Within r²SCAN+rVV10, PtGeTe (space group P213) is found to have an elastic shear modulus of 76 GPa and a Young's modulus of elasticity of 191 GPa.